Calculated properties

At the transition-state theory on PBEsol with r2SCAN+rVV10's prefactor level, a single Ru adatom at a B step (with a triangular microfacet) of Os(0001) (remark: the same calculation in r2SCAN+rVV10 missed its lab check on barriers; functionals disagree on its spin) shows a rate per path of hopping along the step's foot (25 °C) of 1.8 s⁻¹, a rate per path of hopping along the step's foot (100 °C) of 440 s⁻¹, a rate per path of hopping along the step's foot (250 °C) of 240000 s⁻¹ and a rate per path of hopping along the step's foot (400 °C) of 7.9e+06 s⁻¹.
According to LDA, a 3-layer stack of α-In2Se3-type In2S3 (fourfold side down) in AbBcA BaAcB AbBcA stacking (sites labeled bottom to top, uppercase for anions and lowercase for cations) (remark: not checked against measurements) has a lattice constant (fixed at the lone layer's) of 3.824 Å.
At the ωB97M-V/SMD//B3LYP-D4 level, In-P bond breaking by acid hydrolysis (H3O⁺, aqueous) in the In(OH)2(H2O)-PH2 cluster model of InP (with 3 extra water molecules treated explicitly, 1 mol L⁻¹ etchant, via hydrolysis) (remark: this method missed its lab check; the metal has fewer neighbors than in many solids, so may react far more easily than its film; the metal may hold too few waters; ωB97M-V's barriers on metals are below measured ones) shows a Gibbs energy barrier at 25 °C (largest rise from the reactants or any minimum reached first) of 90.9 kJ/mol and a log10 of the Eyring rate per bond in s⁻¹ (25 °C, 1 mol/L of etchant) of -3.1.
According to r2SCAN, vacancy-mediated migration of Ta in cubic ScAl [No. 221] (substitutional on the Sc site, paired with V_Sc) has a Bader charge of Ta (in the lowest state) of -0.61 e, a magnetic moment of Ta (in the lowest state) of 0 μB, a relaxation volume (in the lowest state) of -17.8 Å³, a shortest Ta-Al distance (in the lowest state) of 2.82 Å and a shortest Ta-Sc distance (in the lowest state) of 3.25 Å.
According to r2SCAN+rVV10, the etch step CF3I(g) → CF3 (on 1 Si) + I (on 1 Si) (CF3I breaking its C-I bond) on buckled-dimer p(2×2) phase of the pristine Si(100) surface (simulation cell of 1.18 nm²) has a I-C distance at the transition state (a bond that the reaction breaks) of 2.69 Å.
According to r2SCAN+rVV10, the reaction As-Se + H2 → As-H + H-Se of one molecule with one As-Se bond in a-As2Se3 (after reaction at a typical 2.45 Å bond between the As under attack (3 Se neighbors) and the leaving Se (2 As neighbors, bond angle 85°)) (remark: a learned potential made the glass) has a Bader charge of the attacked As of 0.65 e, a Bader charge of the leaving Se of -0.06 e, a Bader charge of the molecule's attacking H of -0.25 e and a Bader charge of the transferred H of -0.04 e.
At the r2SCAN level, Cl on N's site in wurtzite AlN [P63mc] (net spin 1 μB at charge +1 and 0 μB at charge 0, in a metastable form at charge 0) (remark: this method missed its lab check) shows a transition level above valence band (+1/0) of 4.69 eV and a transition level below conduction band (+1/0) of 0.21 eV.
At the rev-vdW-DF2//r2SCAN+rVV10 level, the reaction Y* + 3 F* + HCl(g) → YF2Cl(g) + HF(g) at the added Y atom (originally bonded to 6 F) on YF3(010) surface with one added formula unit of YF3 (surface area of 1.66 nm² per cell) (remark: r2SCAN+rVV10 missed its lab check on which materials etch) shows an overall reaction energy per atom removed of 3.07 eV.
At the HSE06 ΔSCF on r2SCAN geometries level, a Hf–S defect pair (Hf_{Si}–S_{O}) in quartz (SiO2) [No. 154] (charge 0, atom: Hf with 3 O at 1.92 Å and 1 S at 2.37 Å, part of the defect) (remark: such values missed their lab check, which had only other elements; the frozen core may make Hf's shifts 10 to 20% too large) shows a core-level Hf 4f binding-energy shift (relative to Hf on Si's site at charge 0) of -0.17 eV.
According to HSE06//r2SCAN+rVV10, the reaction HI(g) → I(surface) + 1/2 H2(g) on initially bare InP(110), after adsorbing 8.2 I per nm² (1.47 nm² cell) (remark: r2SCAN+rVV10 missed its lab check on metals; a rebuilt layer, which a real surface needn't reach) has a mean reaction energy (from zero up to this coverage) of -0.87 eV.
According to r2SCAN on HSE06 geometries, a Ta interstitial (Ta_{i}) in zinc-blende GaAs (charge +1, spin 1, about C3v symmetry, nucleus: Ga with 4 As at 2.39 to 2.61 Å and 1 Ta at 2.52 Å, 2.52 Å from the atom with the most spin) (remark: the isotropic part lacks core polarization; in a test radical the isotropic part was over 25% off the all-electron value) has an isotropic ⁶⁹Ga hyperfine coupling a of -118 MHz and an axial ⁶⁹Ga hyperfine coupling b (A∥ = a + 2b) of -0.69 MHz.
At the r2SCAN+rVV10//rev-vdW-DF2 level, the reaction Si2H6* → 2 SiH3* on Si-terminated MnP-type RhSi(011) (axes b < a < c) precovered with 4.4 CH2CHCH2 per nm² (in-plane cell area 1.58 nm²) (remark: not checked against measurements; an adsorbed state may be short-lived) shows a reaction energy (each species adsorbed separately) of -1.65 eV.
At the ωB97M-V//r2SCAN+rVV10 level, the reaction O-H* + Ti(OiPr)4 → O-Ti(OiPr)3* + iPrOH (first ligand exchange) on hydroxylated wurtzite ZnO(0001) (5.6 bridging OH nm⁻²) (A = 1.08 nm² per surface cell) (remark: r2SCAN+rVV10 missed its lab check on barriers; crowded by its periodic images; the polar slab has an unscreened field) shows an activation barrier (from the adsorbed state) of 0.89 eV, a transition-state energy (relative to the separated reactants) of -1.78 eV and a reverse barrier (from the adsorbed products) of 0.29 eV.
According to r2SCAN+rVV10, a polar Pca2_1 Hf0.5Zr0.5O2(111) slab between the (0001) faces of two ruthenium electrodes shorted together (thickness 6 cation planes, ordered alloy, hcp Ru electrodes strained onto the film, abrupt single-domain, P with respect to cubic fluorite, top interface with its first electrode layer replaced by W, P directed toward the top) (remark: not checked against measurements; the film became distorted at an interface) has an out-of-plane zero-field polarization of the structure in the film's middle (counted from cubic fluorite) of 26.3 μC/cm², an electric displacement field in the film's middle of 24.7 μC/cm², an out-of-plane strain in the film's middle (relative to the bulk at the same in-plane lattice) of 0.2 % and a mean out-of-plane polar cation-anion offset in the bulk of 0.17 Å.
According to HSE06, V_As defect in the interface region of HfO2 on GaAs(110) (d = 7.1 Å from interface 1 on the GaAs side, upper GaAs (110) face contacting HfO2, 4×Ga coordination) (remark: one site in one model) has a net spin moment (charge state -1) of 0.00 μB and a shortest distance across the vacancy, Ga-Ga (charge state -1) of 2.76 Å.
At the binary-encounter-Bethe (BEB) theory on G0W0 levels//ωB97X-D3(BJ) level, gaseous Y(OH)(OEt)2 (name: diethoxo(hydroxo)yttrium) (remark: not checked against measurements) shows an electron-impact ionization rate coefficient (Maxwellian electrons, kT = 2 eV) of 5.6e-16 m³/s, an electron-impact ionization rate coefficient (Maxwellian electrons, kT = 3 eV) of 4.6e-15 m³/s, an electron-impact ionization rate coefficient (Maxwellian electrons, kT = 5 eV) of 3e-14 m³/s and an electron-impact ionization rate coefficient (Maxwellian electrons, kT = 10 eV) of 1.5e-13 m³/s.
At the r2SCAN ΔSCF level, an In atom (with a share of the trapped electrons; neighbours O at 2.14, 2.23, 2.23 and 2.54 Å; nearest metal Ga at 2.80 Å; 1.75 Å from the defect) at an O vacancy with one H 2.1 Å away (charge -1; as H on metal; the missing O was bonded to 2 In and 1 Ga; the metals nearest to the vacant site are Ga at 1.5 Å, In at 1.7 Å, In at 2.3 Å, Ga at 3.8 Å and In at 3.9 Å) in amorphous In-Ga-Zn-O (In:Ga:Zn = 2:1:1) (remark: not checked against measurements; a learned potential made the glass; metals trap two of the electrons, and in HSE06 such forms are almost never as stable as charge +1; without the cell's charged background, about 0.2 eV higher per unit of positive charge) shows a core-level In 3d binding-energy shift (relative to its element's mean in the defect-free film) of -0.19 eV.
According to r2SCAN, an unsupported 1.16-nm-thick nanosheet with (0001) faces, made of hexagonal Ti [No. 194] (5-layer slab at 300 K, current in the [11-20] direction, from site projections within atomic spheres) (remark: magnetic here, unlike the bulk, perhaps spuriously; functionals differ widely on its moments) has a share of the ballistic conductance (layer 1 from the top) of 21.0 %, a share of the ballistic conductance (layer 2 from the top) of 17.6 % and a share of the ballistic conductance (layer 3 from the top) of 22.8 %.
According to PBEsol (partly with r2SCAN force constants) + T-matrix and Boltzmann transport, interstitial Mg in C [Fd-3m] (charge -2, no free-carrier scattering, 1e20 defects/cm³) (remark: the same calculation in r2SCAN missed its lab check on dopants that give free carriers; from a small supercell, whose images affect the defect strongly) has a reduction of the lattice thermal conductivity at 300 K of 80 % and an added thermal resistivity at 300 K of 1.8 m K/kW.
According to PBEsol, manganese at the Σ5 (001) twist grain boundary in body-centered cubic molybdenum (solute coverage of one atom per 0.99 nm²) (remark: the same calculation in r2SCAN missed its lab check) has a segregation energy from a substitutional site in bulk Mo (negative if bound) (most stable site) of -0.74 eV.
At the r2SCAN level, an O–H defect pair (O_{As}–H_{i}) in cubic AlAs (charge +2, atom: As with 4 Al at 2.40 to 2.53 Å, 2.9 Å from the defect) shows a Bader charge of As (ground state) of -1.99 e and a change in the Bader charge of As (from the perfect crystal) of 0.00 e.
According to PBEsol on HSE06 geometries, a F–F defect pair (F_{O}–F_{O}) in theta-Al2O3 (charge -1, spin 1/2, on the O site with 3 Al at a mean 1.83 Å and the O site with 3 Al at a mean 1.79 Å, about C1 symmetry, nucleus: F with 3 Al at 1.96 to 2.02 Å and 1 F at 2.14 Å, part of the defect, 1.98 Å from the atom with the most spin) has a net spin on the atom (in its Voronoi cell) of 0.028 electrons.
According to r2SCAN, a Ga atom (bonded to 5 O; 3.12 Å from the defect) at interstitial H (charge -1; as H on metal; nearest metals Ga at 1.5 Å, Ga at 2.6 Å, Ga at 2.7 Å, In at 2.8 Å and Ga at 3.1 Å) in amorphous In-Ga oxide (In:Ga = 1:5) (remark: not checked against measurements; a learned potential made the glass; usually not the lowest form at this charge; includes a lasting rearrangement of the glass; without the cell's charged background, about 0.2 eV higher per unit of positive charge; with the core hole its sign may differ) has an initial-state Ga 1s binding-energy shift (relative to its element's mean in the defect-free film) of -0.09 eV and an initial-state Ga 1s binding-energy shift (relative to the same atom without the defect) of 0.10 eV.
According to HSE06, a C–Zn defect pair (C_{O}–Zn_{Ga}) in monoclinic Ga2O3 (charge 0, spin 1/2, on the Ga site with 4 O at a mean 1.84 Å and the O site with 3 Ga at a mean 1.87 Å, about C1 symmetry, nucleus: C with 1 O at 1.46 Å, 2 Ga at 1.99 to 2.00 Å and 1 Zn at 2.15 Å, part of the defect and with the most spin) has an isotropic ¹³C hyperfine coupling a of 79.2 MHz, an axial ¹³C hyperfine coupling b (A∥ = a + 2b) of 65.6 MHz, a net spin on the atom (in its Voronoi cell) of 0.651 electrons, a net s spin on the atom (in its PAW sphere) of 0.023 electrons and a net p spin on the atom (in its PAW sphere) of 0.354 electrons.